Within HSE, a neutral Si antisite on the Pd site (Si_Pd) (5-fold site) in tetragonal Pd3IrSc2Si4 (space group P-4m2) (supercell of 40 atoms) is found to have a DOS near EF (about ±0.4 eV) of 0.300 states/eV per atom.
Within GGA-PBEsol, the (110) surface of tetragonal Al2YLa (space group P4/mmm) (thickness t = 5.2 Å) is found to have a surface energy σ of 1.06 J/m².